Simulation summary

amorphous Sn58Ga35In7 oxide; r2SCAN+rVV10 (remark: a learned potential made the glass); mean Born charge of Ga: 3.06 e; mean Born charge of In: 3.36 e; mean Born charge of O: -2.04 e; mean Born charge of Sn: 4.06 e
melt-quenched amorphous 39.9La2O3·60.1ZrO2; r2SCAN+rVV10 (remark: a learned potential made the glass); mean Born charge of La: 4.17 e; mean Born charge of O: -2.61 e; mean Born charge of Zr: 4.88 e